DFT results

According to ωB97M-V/SMD//B3LYP-D4 with no outer waters, Ru(H₂PO₄)(H₂O)₅⁺ (aq) (octahedral, singlet, ligand bound by 1 phosphoryl O, protonated at phosphoryl O ×2; ligand, in any protonation state: phosphate) has a Ru charge in Knizia's intrinsic atomic orbital scheme of 0.93 e, a net charge on the H₂PO₄ ligand from IAO population analysis of -0.67 e, an average net charge per water ligand from IAO population analysis of 0.15 e and an IAO partial charge of the most positively charged hydrogen atom of 0.438 e.
At the ωB97M-V/SMD//B3LYP-D4 with no outer waters level, the [Ru(C₂H₃N₃)₂(H₂O)₄]³⁺ complex in water (octahedral, doublet, ligand bound by 2 ring N, protonated at ring N ×2; ligand, in any protonation state: 1,2,4-triazole) shows a Ru charge in Knizia's intrinsic atomic orbital scheme of 1.33 e, a mean intrinsic atomic orbital charge per 1,2,4-triazole ligand of 0.42 e, an average net charge per water ligand from IAO population analysis of 0.21 e, an IAO partial charge of the most positively charged hydrogen atom of 0.453 e and a Ru spin population of 0.92.
According to ωB97M-V/SMD//B3LYP-D4 with no outer waters, aqueous [Ru(C2H4NO2)(OH)(H2O)3]⁺ (octahedral, doublet, ligand bound by 1 amine N and 1 carboxyl O; ligand, in any protonation state: glycinate) has a Ru charge in Knizia's intrinsic atomic orbital scheme of 1.29 e, an intrinsic atomic orbital charge on the glycinate ligand of -0.34 e, an average net charge per water ligand from IAO population analysis of 0.18 e, an intrinsic atomic orbital (IAO) charge of the hydroxo ligand of -0.49 e, an IAO partial charge of the most positively charged hydrogen atom of 0.446 e and a Ru spin population of 0.87.
At the ωB97M-V/SMD//B3LYP-D4 with no outer waters level, aqueous-phase [Ru(C₃H₄N₂)(OH)(H₂O)₄]2+ (octahedral, doublet, ligand bound by 1 ring N, protonated at ring N; ligand, in any protonation state: imidazole) shows a Ru charge in Knizia's intrinsic atomic orbital scheme of 1.31 e, an intrinsic atomic orbital charge on the imidazole ligand of 0.32 e, an average net charge per water ligand from IAO population analysis of 0.20 e, an intrinsic atomic orbital (IAO) charge of the hydroxo ligand of -0.45 e, an IAO partial charge of the most positively charged hydrogen atom of 0.449 e and a Ru spin population of 0.85.